rutile germanium(IV) oxide in P4_2/mnm, tetragonal, Sb(Ge), substitution level 1/8; LDA (remark: doubtful: it includes the strain energy of another functional's geometry); energy of substitution 2.73 eV
Si3CSn2 in P3m1, trigonal, In(Si) (next to 1 Si and 3 Sn), substitution level 1/12; LDA (remark: doubtful: it includes the strain energy of another functional's geometry); energy of substitution 0.76 eV
K2NaCl3 in P-3m1, Cd substituting for Na, 1 in 4; PBE; energy of substitution 3.01 eV
InAlPAs in P3m1, Ga substituting for Al (site 1 of 3), 1 in 9; r²SCAN; energy of substitution 0.42 eV
Hf2Nb2CN3 in Pm, Bi substituting for Nb (next to 2 C and 4 N), 1 in 8; PET-OMat-S (machine-learned potential); energy of substitution 6.00 eV
TaNbC2 in P-6m2, S substituting for C (next to 3 Nb and 2 Ta), 1 in 16; revPBE (remark: doubtful: it includes the strain energy of another functional's geometry); energy of substitution 1.43 eV
Ni2CoSi6 in Immm, orthorhombic, Cu(Si) (next to 2 Co and 2 Ni), substitution level 1/24; r²SCAN; energy of substitution 0.83 eV
ZnSiN2 (zinc silicon nitride) in R3m, rhombohedral, Al(Si), substitution level 1/7; PET-MAD-S 1.6 (machine-learned potential); energy of substitution -0.60 eV
Al3InAsSb3 in R3m, rhombohedral, Hg(In), substitution level 1/4; PBEsol; energy of substitution 0.46 eV
AuAg9In2 in P4/mmm, Cd substituting for In, 1 in 4; MACE-MPA-0 (machine-learned potential); energy of substitution -0.03 eV
GaTi2 in P6_3/mmc, hexagonal, Ge(Ga), substitution level 1/12; PBEsol (remark: doubtful: it includes the strain energy of another functional's geometry); energy of substitution -0.47 eV
β-carborundum, In(Si), substitution level 1/16; PBE (remark: doubtful: it includes the strain energy of another functional's geometry); energy of substitution 4.29 eV
WNbS3Te in P3m1, trigonal, Se(S) (site 1 of 3), substitution level 1/12; LDA (remark: doubtful: it includes the strain energy of another functional's geometry); energy of substitution 0.61 eV
LaIn3 in Pm-3m, Ba substituting for La, 1 in 8; PET-MAD-S 1.6 (machine-learned potential); energy of substitution 1.19 eV
Cd5S3SeTe in R3m, rhombohedral, As(Te), substitution level 1/4; MACE-MPA-0+D3(BJ) (machine-learned potential); energy of substitution 0.81 eV
Si4Ge3C in R3m, Sb substituting for Si (site 2 of 2), under +3% of biaxial strain in the (111) plane, 1 in 16; PBEsol; energy of substitution 0.68 eV
RuIrPtNiAl4 in Pmmm, Au substituting for Pt, 1 in 4; PBEsol; energy of substitution 1.56 eV
HgK4P2 in R-3m, rhombohedral, Sr(K) (10-fold site), substitution level 1/16; PBEsol (remark: doubtful); energy of substitution -0.36 eV
Sn2HfSiO8 in C2/m, monoclinic, Ge(Sn), substitution level 1/6; PBEsol (remark: doubtful: it includes the strain energy of another functional's geometry); energy of substitution 0.07 eV
CoAgCaAs2 in I-4m2, tetragonal, Pd(Co), substitution level 1/6; SevenNet-l3i5 (machine-learned potential); energy of substitution -1.37 eV
InGa2BAs4 in Pm, monoclinic, Ge(Ga) (site 1 of 2), substitution level 1/8; PET-OMat-S (machine-learned potential); energy of substitution 0.87 eV
hexagonal GaInO3 in P6_3/mmc, hexagonal, Si(In), substitution level 1/6; LDA; energy of substitution -1.15 eV
TiRuO4 in Cmmm, Ta substituting for Ti, 1 in 4; PBE; energy of substitution -0.09 eV
SnGeSi14 in P-42m, As substituting for Si (site 5 of 5), 1 in 28; PW91 (remark: doubtful: it includes the strain energy of another functional's geometry); energy of substitution 0.54 eV
alpha-ThSi2-type LaSi2 in I41/amd, Lu substituting for La, 1 in 10; PBE; energy of substitution 0.89 eV
NiAsSe in P2_13, cubic, N(Se), substitution level 1/8; PBE; energy of substitution 2.70 eV
Ge3Si7 in Cm, monoclinic, As(Si) (site 5 of 7), substitution level 1/21; MS2 (remark: doubtful: it includes the strain energy of another functional's geometry); energy of substitution 0.71 eV
Cd4S2SeTe in P3m1, trigonal, Ga(Cd) (next to 1 S and 3 Se), substitution level 1/16; MACE-MPA-0+D3(BJ) (machine-learned potential); energy of substitution 0.27 eV
HfSe2 (hafnium(IV) selenide) in P-3m1, trigonal, Br(Se), 1-in-18 doping, with -3% equibiaxial strain parallel to (0001); PBE+D3(BJ); energy of substitution -0.38 eV
YSc4N5 in R-3m, C substituting for N (site 2 of 3), 1 in 15; PET-OMat-S (machine-learned potential); energy of substitution 3.75 eV
BiYbSb in Amm2, orthorhombic, Pb(Sb) (next to 4 Bi, 2 Sb and 6 Yb), substitution level 1/12; PBEsol (remark: doubtful: it includes the strain energy of another functional's geometry); energy of substitution 0.44 eV
RuGe in Pm-3m, cubic, Pt(Ru), substitution level 1/16; PET-OMat-S (machine-learned potential); energy of substitution 0.49 eV